Calculated properties

Compound, Case, Theory, Remark, "log10(reaction probability per collision from the gas) at 300 °C, site blocking by the layer ignored"
N₂H₄(ads) → NH₂NH(ads) + H(ads) on Ru(0001) at an O precoverage of 5.9 nm⁻², cell cross-section 1.02 nm^2, harmonic transition-state theory on optB88-vdW//rev-vdW-DF2, the same calculation in rev-vdW-DF2 missed its lab check on clean surfaces' barriers; any barrier to entering the layer is left out, 0.0